We ran HSE06-D3(BJ)//r2SCAN+rVV10 on the reaction O-GaEt2* + H2 → O-GaHEt* + C2H6 (co-reactant's ligand exchange; following O-H* + GaEt3 → O-GaEt2* + C2H6; the grafted Ga is bonded to one O and one OH of the surface) on (101)-oriented alpha-cristobalite SiO2 with a silanol number of 4.9 OH/nm2 (all single silanols) (1.63 nm² surface cell) and found that its calculated thin-slab band gap including surface states before the reaction is 5.45 eV, its pre-reaction HOMO level of the slab relative to E_vac is -6.72 eV, its lowest unoccupied eigenvalue of the slab prior to the step (E_vac = 0) is -1.28 eV, its calculated transition-state bandgap of the thin slab with surface states included is 5.50 eV, its calculated electronic gap of the thin slab model with its surface states following the reaction and release of any volatile product is 6.02 eV and its energy of the slab's highest occupied state with respect to vacuum after reaction and desorption of any gaseous byproduct is -7.26 eV.